Co6Ir [C2/m]
functional: DFT-PBE
density of states N(E) averaged over approximately E_F ± 0.2 eV: 1.272 states/eV per atom
spin polarization near the Fermi level: -48.13 %
largest atomic spin magnetic moment: 1.708 μB